Calculated properties

r2SCAN meta-GGA predicts that inverse perovskite Ti3InN (biaxially strained by -1% in the (001) plane) has a min. optical phonon freq. at Γ (imag. as negative) of 163.1 1/cm. HISS gives TiCo3B (Pm-3m) (remark: doubtful: the average over energy may be far from the value at the Fermi level itself, and can even change the other way) a N(E) within ~0.2 eV of EF of 0.098 states/eV per atom.